Computed values

| compound | theory | remark | SD over samples of the activation energy for defect diffusion (charge +2, 100–400 °C) [eV] |
|---|---|---|---|
| an O vacancy in amorphous InGaZnO4 of low density (5.24 g/cm³) | r²SCAN + transition-state theory | a learned potential made the glass; not checked against measurements | 0.24 |